Computed values

With HSE, we obtain for hexagonal VMo3N4 [P-6m2] (shear strain of +1.2% between the [0001] and [1-100] directions) a mean density of states in a window of roughly ±0.2 eV centred on EF of 0.285 states/eV per atom.
Calculations on monoclinic Ta2Se3 [P21/m] with HSE12s+SOC yield a mean density of states in a window of roughly ±0.2 eV centred on EF of 0.290 states/eV per atom.